Computed values

With PET-OMat-S (machine-learned potential), we obtain for the (010) surface of WMoSi4 (Cmmm) (3.9 Å film) a γ_surf of 2.23 J/m^2. Calculations on a (001) slab of orthorhombic nickel germanide (Pnma, orthorhombic) (film thickness 5.7 Å) with GGA-PBEsol yield a γ_surf of 1.56 J/m^2. With PBE+U, we obtain for the (11-20) surface of HgZnS2 (R3m) (5.9 Å film) (remark: doubtful: it includes the strain energy of another functional's geometry) a γ_surf of 0.25 J/m^2. Calculations on a (11-20) slab of NaSmS2 (R-3m, rhombohedral) (film thickness 4.0 Å) with PET-OMat-S (machine-learned potential) yield a γ_surf of 0.61 J/m^2. Calculations on a (110) slab of ScAlN2 (P4/mmm, tetragonal) (film thickness 15.0 Å) with LDA (remark: doubtful: it includes the strain energy of another functional's geometry) yield a γ_surf of 1.30 J/m^2. With MACE-MPA-0 (machine-learned potential), we obtain for the (110) surface of Pt (Fm-3m) (15.2 Å film) a γ_surf of 2.07 J/m^2. In the lab, Pt (Fm-3m) shows a mean surface energy of 2.28 J/m² (solid at melting point). With GGA-PBEsol, we obtain for a (110) slab of cobalt disilicide (P4/mmm, tetragonal) (film thickness 3.8 Å) a γ_surf of 1.68 J/m^2. With rigid-ion Morse (force field), we obtain for the (001) surface of NiO (Fm-3m) (12.6 Å film) (remark: not the ground state) a γ_surf of 1.11 J/m^2. With GGA-PBE, we obtain for the (010) surface of SiCO4 (Cc) (7.8 Å film) a γ_surf of -0.15 J/m^2. With GGA-PBEsol, we obtain for a (110) slab of LiPd2Cu (Fm-3m, cubic) (film thickness 6.4 Å) (remark: doubtful: it includes the strain energy of another functional's geometry) a γ_surf of 1.43 J/m^2. With LDA, we obtain for the (11-20) surface of GaVC2 (R3m) (4.9 Å film) (remark: doubtful: it includes the strain energy of another functional's geometry) a γ_surf of 2.27 J/m^2. With PET-OMat-S (machine-learned potential), we obtain for a (100) slab of SrZnPF (P4/nmm, tetragonal) (film thickness 4.0 Å) a γ_surf of 0.59 J/m^2.